NaMgZnBeScSe5 (#6) by r2SCAN → volume 21.4 Å³/atom